1. polar orthorhombic (Pca21) ZrO2 with Mg on 6.25% of the cation sites and W on 6.25% of the cation sites, stress-free, one quasi-random Zr28Mg2W2O64 cell: r²SCAN+rVV10 mean Born effective charge of Mg 2.38 e, mean Born effective charge of Zr 5.38 e, mean Born effective charge of W 6.69 e, mean Born effective charge of O -2.64 e